First-principles data

Within r²SCAN, Li2ZnS2 [P3m1] is found to have an enthalpy of formation of -1.26 eV per atom.